formula	space group	system	theory	remark	result
NbP	I41md	+3% biaxial strain in the (110) plane	DFT (PBE)	-	energy difference ΔE with respect to the unstrained lattice 34.45 meV per atom; average in-plane normal stress (+ tensile, − compressive) 11.05 GPa
NbTaC2	P-6m2, #187	biaxial ε_∥ = -2.4%, (11-20) plane	PET-OMat-S (machine-learned potential)	-	energy difference ΔE with respect to the unstrained lattice 24.06 meV per atom; average in-plane normal stress (+ tensile, − compressive) -13.58 GPa
Ga6AsSb5	Cm	+0.5% biaxial strain in the (001) plane	DFT (PBEsol)	-	energy difference ΔE with respect to the unstrained lattice 0.384 meV per atom; average in-plane normal stress (+ tensile, − compressive) 0.540 GPa
CuCoZr2	Pm, #6	+1.5% strain applied along the [001] axis	SevenNet-l3i5 (machine-learned potential)	-	energy difference ΔE with respect to the unstrained lattice 0.444 meV per atom; longitudinal stress in uniaxial tension (+) or compression (−) 0.585 GPa
PbRuO4	P-421m	-3% biaxial strain in the (100) plane, other dimensions held	MACE-MPA-0 (machine-learned potential)	-	energy difference ΔE with respect to the unstrained lattice 22.02 meV per atom; average in-plane normal stress (+ tensile, − compressive) -9.554 GPa
In3GaTe2S2	P3m1	+0.75% biaxial strain in the (0001) plane	PET-MAD-S 1.6+D3(BJ) (machine-learned potential)	-	energy difference ΔE with respect to the unstrained lattice 0.843 meV per atom; average in-plane normal stress (+ tensile, − compressive) 0.607 GPa
NiRuMo6	Pm-3, #200	-3% strain applied along the [001] axis	PET-OMat-S (machine-learned potential)	-	energy difference ΔE with respect to the unstrained lattice 15.04 meV per atom; longitudinal stress in uniaxial tension (+) or compression (−) -11.91 GPa
Cd6Se5Te	Cm	+1.5% biaxial strain in the (010) plane	DFT (PBEsol)	-	energy difference ΔE with respect to the unstrained lattice 2.532 meV per atom; average in-plane normal stress (+ tensile, − compressive) 1.049 GPa
YSc4N5	I4/mmm, #139	+0.5% strain applied along the [001] axis	PET-OMat-S (machine-learned potential)	-	energy difference ΔE with respect to the unstrained lattice 0.283 meV per atom; longitudinal stress in uniaxial tension (+) or compression (−) 1.513 GPa
Ta4C3N	Fmm2	+3.38% shear strain between [100] and [010]	MACE-MPA-0 (machine-learned potential)	-	energy difference ΔE with respect to the unstrained lattice 1.660 meV per atom; shear stress 1.395 GPa
Sn2GeSiO8	I-4	+1.6% biaxial strain in the (110) plane, other dimensions held	MACE-MPA-0+D3(BJ) (machine-learned potential)	-	energy difference ΔE with respect to the unstrained lattice 6.770 meV per atom; average in-plane normal stress (+ tensile, − compressive) 6.243 GPa
MoWO6	-	2D slab, uniaxial strain ε_xx = +1.5%, x ∥ shortest lattice vector	MACE-MPA-0 (machine-learned potential)	-	energy difference ΔE with respect to the unstrained lattice 2.064 meV per atom; 2D uniaxial stress σ (positive in tension) 2.449 N/m
WSSe	-	2D slab, -2.4% equibiaxial in-plane strain	WC	-	energy difference ΔE with respect to the unstrained lattice 19.34 meV per atom; mean in-plane 2D stress (positive = tensile) -4.458 N/m
ZnMg	P6_3/mmc, #194	+1.2% strain applied along the [0001] axis	MACE-MPA-0 (machine-learned potential)	-	energy difference ΔE with respect to the unstrained lattice 0.333 meV per atom; longitudinal stress in uniaxial tension (+) or compression (−) 0.497 GPa
cubic K2SiF6	-	+3% biaxial (001) strain at constant perpendicular cell length	PET-OMat-S (machine-learned potential)	-	energy difference ΔE with respect to the unstrained lattice 3.732 meV per atom; average in-plane normal stress (+ tensile, − compressive) 1.179 GPa
TiSnBa2O6	Fm-3m, #225	biaxial ε_∥ = +2%, (001) plane	DFT (PBE)	-	energy difference ΔE with respect to the unstrained lattice 8.935 meV per atom; average in-plane normal stress (+ tensile, − compressive) 5.236 GPa
S	P3_221, #154	+3% [1-100] uniaxial strain, lateral dimensions fixed	PET-MAD-S 1.6+D3(BJ) (machine-learned potential)	-	energy difference ΔE with respect to the unstrained lattice 0.925 meV per atom; longitudinal stress in uniaxial tension (+) or compression (−) 0.353 GPa
CuGaW2O8	C2/c	+2% biaxial strain in the (100) plane, other dimensions held	PET-MAD-S 1.6 (machine-learned potential)	-	energy difference ΔE with respect to the unstrained lattice 8.878 meV per atom; average in-plane normal stress (+ tensile, − compressive) 6.351 GPa
CaZn3O4	Amm2	+1% biaxial strain in the (010) plane	DFT (PBEsol)	-	energy difference ΔE with respect to the unstrained lattice 1.415 meV per atom; average in-plane normal stress (+ tensile, − compressive) 1.781 GPa
MoTe2	-	sheet, +2.4% biaxial strain in its plane	hybrid DFT (HSE06)	doubtful: it includes the strain energy of another functional's geometry	energy difference ΔE with respect to the unstrained lattice 26.51 meV per atom
kalsilite (KAlSiO4)	P63	+2% biaxial strain in the (0001) plane	DFT (PBEsol)	-	energy difference ΔE with respect to the unstrained lattice 3.572 meV per atom; average in-plane normal stress (+ tensile, − compressive) 2.175 GPa
Sn2Cu2La	P4/nmm, #129	+1.5% strain applied along the [001] axis	DFT (PBE)	-	energy difference ΔE with respect to the unstrained lattice 1.022 meV per atom; longitudinal stress in uniaxial tension (+) or compression (−) 1.072 GPa
GaAl3P4	P-43m, #215	+1.6% biaxial (111) strain at constant perpendicular cell length	GFN1-xTB (tight binding)	-	energy difference ΔE with respect to the unstrained lattice 5.351 meV per atom; average in-plane normal stress (+ tensile, − compressive) 2.459 GPa
Ru3YSi2	P6/mmm, #191	biaxial ε_∥ = -1.5%, (11-20) plane	MACE-MPA-0 (machine-learned potential)	-	energy difference ΔE with respect to the unstrained lattice 6.183 meV per atom; average in-plane normal stress (+ tensile, − compressive) -4.106 GPa